Simulation summary

1. rhombohedral HgAsP(112̄0) slab [R3m], 5.2 Å slab: PBEsol E_vac − E_VBM 4.71 eV
2. monoclinic KCl₂(010) slab [C2/m], 10.8 Å slab: LDA (remark: doubtful: it includes the strain energy of another functional's geometry) surface energy γ 0.30 J m⁻²
3. TaRu3Al2 [P4/mmm]: r²SCAN E_form -0.75 eV per atom
4. hexagonal Sc₃Pd₂In₃(101̄0) slab [P6̄2m], 12.8 Å slab: HISS workfunction 3.69 eV
5. monoclinic Zn₃CdGe₂Pb₂As₈ [C2]: r²SCAN average volume per atom 25.2 A^3/atom
6. hexagonal DyCuAl(101̄0) slab [P6̄2m], 6.0 Å slab: PBEsol (remark: doubtful) surface energy γ 1.38 J m⁻²
7. monoclinic Fe₃Pt₄Ni₂ [C2/m]: r²SCAN net magnetization 1.39 μB/atom
8. rhombohedral MoAl₅ [R3̄c], substitutional Ag impurity at the Mo site, 12.5% Ag doping: HSE06 average DOS within approximately ±0.4 eV of the Fermi level 0.247 states/eV per atom
9. orthorhombic NaHSe (sodium hydroselenide) [Ama2], substitutional As impurity at the Se site, 1/16 substitution: PBEsol (remark: doubtful: the result may have an error that comes from the set-up or the analysis) max. atomic spin moment m_s 0.097 μ_B
10. ScAs3S6 [P21/m], Cd substituting for As (site 1 of 3), 1 in 12: r2SCAN+D3(BJ) a 10.97 Å, b lattice parameter 3.537 Å, lattice parameter c 11.19 Å, avg. dopant–NN distance (3 neighbors) 2.633 Å, volumetric strain based on volume per atom -1.727 %
11. tetragonal YZr₂Zn [P4mm]: r²SCAN E_form -0.12 eV per atom
12. In2CuAu3Sn3 [P3m1], (11-20) surface, 4.6 Å film: r2SCAN+SOC workfunction 4.40 eV